First-principles data

dimer-reconstructed Si(100)-(2×1) surface with each dimer atom capped by one H, etch step (*Si)2(*SiH)SiH + H2(g) → (*Si)2SiH2 + *SiH2 (H2 breaking the Si-Si dimer bond), 1.18 nm² cell by r2SCAN+rVV10 => Si-H distance at the transition state (a bond that the reaction forms, shorter of two) 1.79 Å, Si-H distance at the transition state (a bond that the reaction forms, longer of two) 2.25 Å, H-H distance at the transition state (a bond that the reaction breaks) 0.87 Å, Si-Si distance at the transition state (a bond that the reaction breaks) 3.15 Å, lower bound on the transition state's imaginary frequency 997 cm-1